Computed values

crystal	space group	case	theory	specific surface energy [J/m^2]
La3Y2Ge3	P63/mcm	(0001) surface	r²SCAN	0.92